Calculated properties

Hf3O8Si in P-43m by r²SCAN => constant-volume specific heat capacity at 298 K 0.304 kJ/(kg K)
BiLa3O7 in Cmcm by r²SCAN => F_vib including zero-point energy at 50 K 51 meV per atom, F_vib including zero-point energy at 100 K 48 meV per atom, F_vib including zero-point energy at 200 K 35 meV per atom, F_vib including zero-point energy at 298 K 13 meV per atom, F_vib including zero-point energy at 600 K -94 meV per atom, F_vib including zero-point energy at 1000 K -293 meV per atom
AlCu2InS4 in I-42m, electron carriers by HSE06 with spin–orbit coupling => thermopower at 300 K for a doping level of 1e+18 cm⁻³ -303 uV/K, thermopower at 300 K for a doping level of 1e+19 cm⁻³ -128 uV/K, thermopower at 300 K for a doping level of 1e+20 cm⁻³ -35 uV/K
cubic magnesium germanide, mobile holes (h⁺) by HSE06 with spin–orbit coupling => maximum PF/τ at 300 K 15 ×10¹⁰ W/(m K² s), maximum PF/τ at 600 K 46 ×10¹⁰ W/(m K² s), maximum PF/τ at 900 K 87 ×10¹⁰ W/(m K² s)
KPPdS4 in P42/mnm by r2SCAN+rVV10 => F_vib including zero-point energy at 50 K 43 meV per atom, F_vib including zero-point energy at 100 K 39 meV per atom, F_vib including zero-point energy at 200 K 21 meV per atom, F_vib including zero-point energy at 298 K -7 meV per atom, F_vib including zero-point energy at 600 K -132 meV per atom, F_vib including zero-point energy at 1000 K -355 meV per atom
BaNd2NiO5 in Immm, at 300 K by r2SCAN+U => a-axis lattice thermal conductivity 3.0 W/mK, lattice thermal conductivity along [010] 1.9 W/mK, c-axis lattice thermal conductivity 1.4 W/mK
half-Heusler CuMgSb by r²SCAN => ħω_p 2.2 eV, ⟨v_F²⟩^(1/2) 0.58 ×10⁶ m/s, ω_log 14 meV, λ-weighted rms phonon frequency √⟨ω²⟩ 18 meV, electron-phonon coupling constant λ times mean square phonon energy 33 meV², phonon energy at 50% of the integrated e-ph coupling strength λ 15 meV
D019 WIr3 in P63/mmc by r²SCAN => percent change in lattice parameter a per 1% change in volume 0.35, percent c-axis strain at 1% volumetric strain 0.30